First-principles data

DD-r2SCAN run on corundum (Al₂O₃), Ca–Hf defect pair (Ca_Al–Hf_Al), energetically preferred configuration in each charge state (remark: the supercell may bias an open shell's anisotropy; not checked against measurements) finished: gradient of formation energy against tensile biaxial strain, (001) plane, charge -1, p-type limit (EF at VBM) = -917 meV/%, ∂E_form/∂ε for [100] uniaxial loading with free lateral relaxation, tensile strain positive, charge -1, Fermi energy at the VBM = -324 meV/%
DD-r2SCAN run on monoclinic HfO₂ [P2₁/c], Sc–Cu defect pair (Sc_Hf–Cuᵢ), energetically preferred configuration in each charge state (remark: the supercell may bias an open shell's anisotropy; not checked against measurements) finished: gradient of formation energy against tensile biaxial strain, (001) plane, charge +1, p-type limit (EF at VBM) = -102 meV/%, ∂E_form/∂ε for [100] uniaxial loading with free lateral relaxation, tensile strain positive, charge +1, Fermi energy at the VBM = -53 meV/%